Calculated properties

Task: estimate the r2SCAN on r2SCAN+rVV10 geometries result for a surface Ru atom (bonded to 9 Ru, and to C of the adsorbate; level with the adsorbate-free surface's top heavy atom; one of 3 alike) beside reacted HfCp2Me2 (split into C11H13Hf (on Ru) and CH3 (on Ru)) on pristine ruthenium (0001) substrate (adsorbed at a surface density of 0.99 × 10¹⁴ per cm²) (remark: other products may be lower).
Answer: Bader charge of Ru (ground state) 0.07 e and Bader charge of Ru (with the core hole, counting its charge) -0.21 e